CuTa₂O₆ (Imm2), substitutional Nb impurity at the Ta site (NbTa), 1 in 8
functional: DFT-r2SCAN
total magnetization of the cell: 4 Bohr magnetons
highest spin magnetic moment among all atomic sites: 0.668 Bohr magnetons

ordered Si₀.₅Ge₂.₅N₄ (Pm), neutral Ge vacancy (VGe) (site 3 of 5), 28-atom cell
functional: PBEsol+D3
total magnetization of the cell: 3.999 Bohr magnetons
highest spin magnetic moment among all atomic sites: 0.813 Bohr magnetons

Rb₃PoH (R3̄m), neutral Rb self-interstitial (Rbᵢ), 35-atom cell
functional: r2SCAN+D3(BJ)-ATM
remark: doubtful: the moment doesn't fit the electron count, so bands are partly filled on this k-mesh
total magnetization of the cell: 0.750 Bohr magnetons
highest spin magnetic moment among all atomic sites: 0.101 Bohr magnetons

Pb₄AsI₅ (P1̄), neutral Pb vacancy (VPb) (next to 1 As and 5 I), 30-atom cell
functional: DD-RSH-CAM
remark: doubtful
total magnetization of the cell: 0.000 Bohr magnetons

Mg₃CdZn₂O₆ (C222), neutral Mg vacancy (VMg) (site 1 of 2), 48-atom cell
functional: BLYP+D3
total magnetization of the cell: 2 Bohr magnetons
highest spin magnetic moment among all atomic sites: 0.386 Bohr magnetons

CaGe2O5 (Pbam), Zn substituting for Ge (6-fold site), 1 in 8
functional: r2SCAN+D3(BJ)
total magnetization of the cell: 2 Bohr magnetons
highest spin magnetic moment among all atomic sites: 0.403 Bohr magnetons

chalcopyrite ZnGeAs₂, substitutional Nb impurity at the Ge site (NbGe), 1 in 10
functional: DFT-r2SCAN
total magnetization of the cell: 1 Bohr magnetons
highest spin magnetic moment among all atomic sites: 0.650 Bohr magnetons

LiN₃ (C2/m), substitutional Mg impurity at the Li site (MgLi), 1 in 12
functional: r2SCAN+D3(BJ)
remark: doubtful: the moment doesn't fit the electron count, so bands are partly filled on this k-mesh
total magnetization of the cell: 0.875 Bohr magnetons
highest spin magnetic moment among all atomic sites: 0.040 Bohr magnetons

CoPdNi₁₄ (Amm2), neutral Ni vacancy (VNi) (site 4 of 7), 48-atom cell
functional: DFT-PBEsol
remark: doubtful
total magnetization of the cell: 32.4 Bohr magnetons

wurtzite ZnSe, substitutional Fe impurity at the Zn site (FeZn), 5.56% Fe
functional: DFT-r2SCAN
total magnetization of the cell: 4 Bohr magnetons
highest spin magnetic moment among all atomic sites: 3.437 Bohr magnetons

HfZrVS6, Ta substituting for V in a sheet, 1 in 4
functional: MGGAC
total magnetization of the cell: 4 Bohr magnetons
highest spin magnetic moment among all atomic sites: 1.336 Bohr magnetons

Pb3SnSe4 (Cmmm), Bi substituting for Pb (site 2 of 2), 16.7% Bi
functional: optB86b-vdW
remark: doubtful
total magnetization of the cell: 0.000 Bohr magnetons
highest spin magnetic moment among all atomic sites: 0.000 Bohr magnetons

Hf₃VS₄Se₄ (Pm), substitutional P impurity at the Se site (P_Se) (site 3 of 4), 12.5% P
functional: HSE06+D3(BJ)
total magnetization of the cell: 1.001 Bohr magnetons
highest spin magnetic moment among all atomic sites: 1.136 Bohr magnetons

2H delafossite CuAlO₂, substitutional Se impurity at the Al site (SeAl), 1 in 8
functional: DFT-PBEsol
remark: doubtful
total magnetization of the cell: 0.250 Bohr magnetons
highest spin magnetic moment among all atomic sites: 0.089 Bohr magnetons

LuScB₂O₆ (R3̄), neutral Sc vacancy (VSc), 40-atom cell
functional: DFT-r2SCAN
total magnetization of the cell: 3 Bohr magnetons
highest spin magnetic moment among all atomic sites: 0.228 Bohr magnetons

ZrNiInSe₃ (Cmcm), substitutional Mn impurity at the Ni site (MnNi), 1 in 6
functional: DFT-HSE06
remark: doubtful: the run may have ended in a false, metastable or unconverged electronic or spin state
total magnetization of the cell: 9 Bohr magnetons